Task: estimate the DFT (PBE) result for Al7MoPt3W in P312 (-1.5% biaxial strain in the (11-20) plane).
Answer: D(E) averaged from about 0.4 eV below to about 0.4 eV above EF 0.439 states/eV per atom, strain energy 5.800 meV atom⁻¹ and half-trace of the in-plane stress tensor (compression negative) -4.043 GPa

Q: What does WC give for an isolated sheet of lead(II) oxide?
A: The IP is 4.26 eV.

Task: estimate the MACE-MPA-0 (machine-learned potential) result for Ba2C6CdOs in Fm-3m.
Answer: cell volume per atom 16.8 Å³/atom

Task: estimate the MACE-MPA-0 (machine-learned potential) result for tetragonal pentamolybdenum trisilicide (+0.5% biaxial strain in the (001) plane).
Answer: strain energy 1.223 meV atom⁻¹ and half-trace of the in-plane stress tensor (compression negative) 2.708 GPa